Calculated properties

MgCdSe2 (space group Pc)
functional: DFT-PBEsol
remark: doubtful
static k value: 11.6

Rb3Ag3Sb2 (space group R-3m)
functional: DFT-PBEsol
static k value: 13.1

monoclinic wolframite ScNbO4
functional: r2SCAN+D3(BJ)
static k value: 24.7

In6WO12 (space group R-3), +1.5% biaxial strain in the (0001) plane
functional: DFT-PBEsol
static k value: 47.7

Ba4Te3Se (space group Pm-3m)
functional: DFT-PBEsol
static k value: 15.6

CsCuSe (space group Cmcm), +2.4% uniaxial strain along [100]
functional: r2SCAN+D4
static k value: 7.0

Cs2I5Cl (space group R-3m)
functional: DFT-r2SCAN
static k value: 10.1

CdMgSSe (space group R3m), +1.5% biaxial strain in the (0001) plane, other dimensions held
functional: DFT-PBEsol
remark: doubtful
static k value: 8.9

NaN3 (space group C2/m)
functional: DFT-r2SCAN
static k value: 4.6
lab value: NaN3 (R-3m): static permittivity 6.4

AgZnVS3O (space group P1)
functional: DFT-r2SCAN
remark: doubtful: this method may have relaxed the cell to another structure than the given one
static k value: 13.3

Ba2Zn2O2SeTe (space group P3m1)
functional: r2SCAN+D3(BJ)
static k value: 11.3

Tl2PdCl3Br (space group Amm2)
functional: DFT-PBEsol
static k value: 13.0